Calculated properties

Rb2ZnBeFeTe4 [C2/c] was studied in r2SCAN+rVV10, where its calculated band-gap energy equals 1.14 eV.